Task: estimate the DFT-HSE06 result for Ru at an interstitial site in GaN (net spin 1 μB at charge +1 and 0 μB at charge 0, in a metastable form at charge 0) (remark: one charge is never the lowest (negative U); one charge would lose its carrier to a band; from an extrapolated curve; such values missed their lab check).
Answer: relaxation energy (charge 0, from the geometry of charge +1) 1.22 eV and Huang Rhys factor (charge 0, from the geometry of charge +1) 61

Q: What does DFT-HSE06 give for Re incorporated on the Zr sublattice in monoclinic ZrO2 (P2_1/c) (net spin 0 μB at charge +3 and 1 μB at charge +2) (remark: such values missed their lab check)?
A: The relaxation energy (charge +3, from the geometry of charge +2) is 0.87 eV, the Huang Rhys factor (charge +3, from the geometry of charge +2) is 17, the effective phonon energy (charge +3, along the +3/+2 configuration coordinate) is 43 meV, the relaxation energy (charge +2, from the geometry of charge +3) is 0.94 eV, the Huang Rhys factor (charge +2, from the geometry of charge +3) is 19 and the effective phonon energy (charge +2, along the +3/+2 configuration coordinate) is 42 meV.

Q: What does DD-r2SCAN give for H at an interstitial site in beta-Si3N4 (net spin 0 μB at charge +1 and 1 μB at charge 0, in a metastable form at charge +1) (remark: a lower electronic state was found; one charge is never the lowest (negative U); from an extrapolated curve; such values missed their lab check)?
A: The relaxation energy (charge 0, from the geometry of charge +1) is 2.78 eV.

Task: estimate the DFT-HSE06 result for F incorporated on the C sublattice neighboring a missing Si atom in 4H-SiC (on the hexagonal site of C and the quasi-cubic site of Si, net spin 1 μB at charge 0 and 0 μB at charge -1) (remark: such values missed their lab check).
Answer: relaxation energy (charge 0, from the geometry of charge -1) 0.35 eV, Huang Rhys factor (charge 0, from the geometry of charge -1) 4.8, effective phonon energy (charge 0, along the 0/-1 configuration coordinate) 64 meV, relaxation energy (charge -1, from the geometry of charge 0) 0.39 eV, Huang Rhys factor (charge -1, from the geometry of charge 0) 5.1 and effective phonon energy (charge -1, along the 0/-1 configuration coordinate) 70 meV

Q: What does HISS give for S incorporated on the O sublattice in bixbyite In2O3 (Ia-3) (net spin 0 μB at charge +6 and 1 μB at charge +5) (remark: it has rearranged away from the named sites; the same atoms are lower as another defect; one charge is never the lowest (negative U); an unsure charge correction; from an extrapolated curve; such values missed their lab check)?
A: The relaxation energy (charge +5, from the geometry of charge +6) is 2.81 eV.

Task: estimate the HISS result for an oxygen–silicon divacancy in quartz (SiO2) (P3_221) (net spin 0 μB at charge +2 and 1 μB at charge +1, in a metastable form at charge +1) (remark: one charge is never the lowest (negative U); such values missed their lab check).
Answer: relaxation energy (charge +2, from the geometry of charge +1) 2.16 eV, Huang Rhys factor (charge +2, from the geometry of charge +1) 56, effective phonon energy (charge +2, along the +2/+1 configuration coordinate) 34 meV, relaxation energy (charge +1, from the geometry of charge +2) 2.94 eV, Huang Rhys factor (charge +1, from the geometry of charge +2) 56 and effective phonon energy (charge +1, along the +2/+1 configuration coordinate) 49 meV

Task: estimate the HISS result for an oxygen–zinc divacancy in monoclinic InGaZnO4 (P2/m) (with its cations ordered, on the O site with 2 Ga + 2 Zn neighbours at a mean 1.99 Å, net spin 0 μB at charge +2 and 1 μB at charge +1, in a metastable form at charge +1) (remark: one charge is never the lowest (negative U); such values missed their lab check).
Answer: relaxation energy (charge +2, from the geometry of charge +1) 1.62 eV, Huang Rhys factor (charge +2, from the geometry of charge +1) 60, effective phonon energy (charge +2, along the +2/+1 configuration coordinate) 24 meV, effective phonon energy (charge +1, along the +2/+1 configuration coordinate) 23 meV and emission width at 0 K (hole capture at charge +1) 0.54 eV

Q: What does DFT-r2SCAN give for P incorporated on the O sublattice in monoclinic HfO2 (on the O site with 3 Hf neighbours at a mean 2.08 Å, net spin 0 μB at charge +3 and 1 μB at charge +2, in a metastable form at charge +3) (remark: it has rearranged away from the named sites; one charge is never the lowest (negative U); such values missed their lab check)?
A: The relaxation energy (charge +3, from the geometry of charge +2) is 1.84 eV and the relaxation energy (charge +2, from the geometry of charge +3) is 1.49 eV.

Task: estimate the DD-r2SCAN result for Os on Ge's site in diamond-cubic Ge (Fd-3m) (net spin 0 μB at charge 0 and 1 μB at charge -1) (remark: one charge would lose its carrier to a band; such values missed their lab check).
Answer: relaxation energy (charge 0, from the geometry of charge -1) 0.09 eV, Huang Rhys factor (charge 0, from the geometry of charge -1) 7.1, effective phonon energy (charge 0, along the 0/-1 configuration coordinate) 12 meV, effective phonon energy (charge -1, along the 0/-1 configuration coordinate) 9 meV and emission width at 0 K (hole capture at charge -1) 0.08 eV

Task: estimate the DFT-HSE06 result for S incorporated on the O sublattice in corundum (Al2O3) (net spin 0 μB at charge +2 and 1 μB at charge +1) (remark: one charge is never the lowest (negative U); a lower electronic state was found; such values missed their lab check).
Answer: relaxation energy (charge +2, from the geometry of charge +1) 2.32 eV and relaxation energy (charge +1, from the geometry of charge +2) 3.44 eV

Task: estimate the DFT-r2SCAN result for interstitial Mn in diamond cubic Si (Fd-3m) (net spin 5 μB at charge +2 and 4 μB at charge +1) (remark: such values missed their lab check).
Answer: relaxation energy (charge +2, from the geometry of charge +1) 0.07 eV, Huang Rhys factor (charge +2, from the geometry of charge +1) 2.6, effective phonon energy (charge +2, along the +2/+1 configuration coordinate) 25 meV, relaxation energy (charge +1, from the geometry of charge +2) 0.06 eV, Huang Rhys factor (charge +1, from the geometry of charge +2) 2.5 and effective phonon energy (charge +1, along the +2/+1 configuration coordinate) 26 meV

Q: What does DFT-HSE06 give for Zn on Al's site in wurtzite AlN (P63mc) (net spin 2 μB at charge +1 and 1 μB at charge 0) (remark: such values missed their lab check)?
A: The relaxation energy (charge +1, from the geometry of charge 0) is 0.47 eV, the Huang Rhys factor (charge +1, from the geometry of charge 0) is 9.0, the effective phonon energy (charge +1, along the +1/0 configuration coordinate) is 38 meV, the relaxation energy (charge 0, from the geometry of charge +1) is 0.58 eV, the Huang Rhys factor (charge 0, from the geometry of charge +1) is 9.8 and the effective phonon energy (charge 0, along the +1/0 configuration coordinate) is 48 meV.

Task: estimate the DFT-HSE06 result for interstitial H in HfSiO4 (I41/amd) (net spin 0 μB at charge +1 and 1 μB at charge 0) (remark: one charge is never the lowest (negative U); such values missed their lab check).
Answer: relaxation energy (charge +1, from the geometry of charge 0) 4.65 eV

Task: estimate the DFT-HSE06 result for Ir incorporated on the In sublattice in InP (net spin 2 μB at charge 0 and 3 μB at charge -1) (remark: the spin is unsure; such values missed their lab check).
Answer: relaxation energy (charge 0, from the geometry of charge -1) 0.17 eV, Huang Rhys factor (charge 0, from the geometry of charge -1) 11, effective phonon energy (charge 0, along the 0/-1 configuration coordinate) 14 meV, relaxation energy (charge -1, from the geometry of charge 0) 0.17 eV, Huang Rhys factor (charge -1, from the geometry of charge 0) 11 and effective phonon energy (charge -1, along the 0/-1 configuration coordinate) 14 meV